Computed values

hydroxylated monoclinic HfO2(-111), with 2.3 terminal OH and 2.3 bridging OH per nm², then modified (added HF: 6.1 per nm²), recoil ejection of H2O from the surface, kick along the outward normal to the group H2O as a whole, which has no covalent bonds to the surface and whose O is outermost, 1.31 nm² cell at 0 K; r2SCAN molecular dynamics (remark: not checked against measurements; may be off, as the trajectory didn't conserve energy well); residual outward E<sub>trans</sub> of escaped H<sub>2</sub>O (est., E<sub>recoil</sub> = 0.8847 eV): 0.02 eV